Simulation summary

gaseous GaHMe2, name: hydridodimethylgallium by ωB97M-V//ωB97X-D3(BJ) → change in the cation's energy on relaxing from the neutral's geometry -0.94 eV
clean platinum (111) surface, reaction MoO2Cl2 → MoO2Cl* + Cl* at a full inhibitor layer of 3-hexyne (bound by hexyne → C6H9* + ½ H2; 3.0 per nm²), less one molecule per cell,, lateral cell area 1.67 nm², under 10 Pa of gas by transition-state theory on r2SCAN+rVV10 (remark: not checked against measurements; from a constrained structure, not a true saddle; with estimated vibrations) → Arrhenius activation energy of the reaction from the adsorbed state (400 °C) 0.22 eV, log10 of the prefactor of the reaction from the adsorbed state in s⁻¹ (400 °C) 13.2, log10 of the rate constant of the reaction from the adsorbed state in s⁻¹ (400 °C) 11.6, log10 of the reverse rate constant in s⁻¹ (400 °C) 11.1, log10 of the forward rate per site in s⁻¹, ignoring the reverse reaction (400 °C) 4.2
amorphous TiO₂ surface bearing 4.1 OH groups per nm², MoO2Cl2 adsorbed on a full inhibitor layer of acetylacetone (enol) (bound by Hacac + OH* → C5H7O2* + H2O; 2.0 per nm²), less one molecule per cell,, 1.46 nm² of surface per supercell by rev-vdW-DF2//r2SCAN+rVV10 (remark: not checked against measurements; a better pose may have been missed; one patch of a glass that a learned potential made) → molecular adsorption energy (negative if bound) -0.89 eV
an O vacancy with added 2 F near the interface of amorphous HfO2 on amorphous InGa3Zn2O8, 2.0 Å into the amorphous HfO2 from interface 1 by DFT-HSE06 (remark: one site in one model; includes a wider rearrangement of the stack; a lower structure may be missing; not checked against measurements) → passivation reaction energy (negative if exothermic) exchanging atoms with F2 molecules (Fermi level at mid-gap of amorphous InGa3Zn2O8) -3.76 eV, passivation reaction energy (negative if exothermic) from 2 HF, releasing H2 (Fermi level at mid-gap of amorphous InGa3Zn2O8) 2.05 eV
β-Si3N4(0001) with 6.0 NH2 and 6.0 NH per nm², band of the Si-N stretch of NH2 bonded to Hf and Si (mixed with the motion of the slab's own bonds; 4 modes per cell) at the reacting site after the step N-HfCl3* + NH3 → N-HfCl2(NH2)* + HCl (earlier: HfCl4 binds at N-H and loses Cl as HCl), 1.5 nm² cell by DFT-PBEsol (remark: such values missed their lab check in r2SCAN+rVV10; the product may have lower forms; less sure, as it couples to atoms that were held) → harmonic wavenumber (intensity-weighted mean) 780 cm-1
a-In–Ga–Zn–O with cation ratio In:Ga:Zn = 2:2:1, O atom (bonded to 1 In, 1 Ga and 1 Zn; 3.42 Å from the defect) at interstitial H (charge -1; as a hydroxyl; nearest metals Ga at 2.6 Å, In at 2.6 Å, Ga at 2.6 Å, In at 2.7 Å and Ga at 3.1 Å) by HSE06 on r2SCAN geometries (remark: such values missed their lab check; a learned potential made the glass; it may ionize in a larger cell; metals trap two of the electrons, and in HSE06 such forms are almost never as stable as charge +1) → quadrupole coupling C_Q of ¹⁷O -3.91 MHz
Rh(Me-amd)(CO)2 adsorbed on Si-terminated MnP-type RhSi(011) (axes b < a < c), Me-amd: N,N'-dimethylacetamidinate by optB88-vdW//rev-vdW-DF2 (remark: the same calculation in rev-vdW-DF2 missed its lab check on binding energies; some starts fell apart, so it may be short-lived) → harmonic free energy of adsorption at 10 Pa (200 °C) -2.01 eV, harmonic free energy of adsorption at 10 Pa (300 °C) -1.68 eV, harmonic free energy of adsorption at 10 Pa (400 °C) -1.36 eV
a shorted capacitor of wurtzite Al0.67Sc0.33N (0001) between Mo(110) electrodes, 8 cation planes thick, ordered alloy with zigzag chains of the rarer cation, bcc Mo strained to fit the film, abrupt single-domain model by RPBE on r2SCAN+rVV10 geometries (remark: not checked against measurements) → out-of-plane electric field in the film (negative if it opposes the polarization) 2.0 MV/cm
a-In–Ga–Zn–O with cation ratio In:Ga:Zn = 1:3:2, O atom (neighbours Ga at 1.95 Å (which has 4 O), Zn at 2.01 Å (4 O), Zn at 2.11 Å (4 O), In at 2.21 Å (6 O); 2.56 Å from the defect) at interstitial H (charge 0; as H on metal; nearest metals Zn at 1.6 Å, Ga at 2.5 Å, Zn at 2.8 Å, Ga at 3.0 Å and In at 3.2 Å) by HSE06 on r2SCAN geometries (remark: a learned potential made the glass; the structure isn't a minimum in HSE06; this form is never the stable one in HSE06) → isotropic ¹⁷O hyperfine coupling -51.0 MHz, principal ¹⁷O hyperfine value (smallest in size) -27.0 MHz, principal ¹⁷O hyperfine value (middle in size) -27.0 MHz, principal ¹⁷O hyperfine value (largest in size) -99.0 MHz
RuAl in Pm-3m, interstitial Ru by r2SCAN + transition-state theory with r2SCAN vibrations (remark: this method missed its lab check on diffusion in compounds; the barrier is too low for transition-state theory; uses lower magnetic states in which it wasn't relaxed) → log10 of the defect's own diffusion coefficient in cm²/s at 300 °C -3.9
wurtzite BeO in P6₃mc, No. 186, substitutional Zn impurity at the Be site (Zn_Be), defect charge of -2 by DFT-HSE06 → on-site force constant of Zn (softest direction) 10.6 eV/Å², on-site force constant of Zn (intermediate direction) 12.2 eV/Å², on-site force constant of Zn (stiffest direction) 19.7 eV/Å²
reaction Al(N(CH3)2)I* → Al(N(CH3)2)* + I* on Al-terminated θ-CuAl2(001) by harmonic transition-state theory on r2SCAN+rVV10//rev-vdW-DF2 (remark: the same calculation in rev-vdW-DF2 missed its lab check on barriers; the surface itself rearranges) → log10 of the forward rate constant in s⁻¹ (200 °C) 6.0, log10 of the forward rate constant in s⁻¹ (300 °C) 7.1, log10 of the forward rate constant in s⁻¹ (400 °C) 7.9, log10 of the backward rate constant in s⁻¹ (300 °C, per site at unit coverages) 10.1
reaction CH₂CCHCCH* + O* → CHCCHCCH* + OH* on the Mo(321) surface by harmonic transition-state theory on RPBE//rev-vdW-DF2 → log10 of the forward rate constant in s⁻¹ (200 °C, per site at unit coverages) 1.8, log10 of the forward rate constant in s⁻¹ (300 °C, per site at unit coverages) 3.7, log10 of the forward rate constant in s⁻¹ (400 °C, per site at unit coverages) 5.0, log10 of the backward rate constant in s⁻¹ (300 °C, per site at unit coverages) 6.2
bare Ru(0001), reaction C3H7ClSi* → C3H7* + ClSi* at a full inhibitor layer of trichloro(propyl)silane (bound by Si(nPr)Cl3 → SiC3H7Cl* + 2 Cl*; 1.3 per nm²), 1.57 nm² cell by transition-state theory on optB88-vdW//r2SCAN+rVV10 (remark: r2SCAN+rVV10 missed its lab check on layers' densities and losses; a higher saddle may lie on the way; an unconfirmed saddle; with estimated vibrations) → Arrhenius activation energy of the forward reaction (250 °C) 0.77 eV, log10 of the rate constant of the forward reaction in s⁻¹ (250 °C) 6.0, log10 of the forward rate per site in s⁻¹, ignoring the reverse reaction (250 °C) 6.0
aqueous cleavage of the Si-Si bond of SiF-Si across the dimer of a nine-atom cage cut from Si(100) and capped with H (a cluster model of silicon) by F⁻, 3 additional explicit water molecules, 1 M etchant, associative mechanism by ωB97M-V/C-PCM//B3LYP-D4 (remark: this method missed its lab check; no saddle was found, so a constrained structure stands in for it) → Gibbs energy of the second transition state relative to the separated reactants (Si-Si breaks, 25 °C) 22.8 kJ/mol, Gibbs energy of the third transition state relative to the separated reactants (Si-O forms, 25 °C) 23.4 kJ/mol
In2O3 (Ia-3) with H on 2.08% of the O sites (9.5×10²⁰ cm⁻³), periodic array of neutral dopants, at the undoped r2SCAN lattice, site symmetry 1 by DFT-r2SCAN (remark: not checked against measurements) → mean nearest-neighbor distance of H 2.294 Å, shortest nearest-neighbor distance of H 2.041 Å, longest nearest-neighbor distance of H 2.498 Å, displacement of H from the lattice site 0.20 Å, mean nearest-neighbor distance of the replaced atom in the undoped host 2.188 Å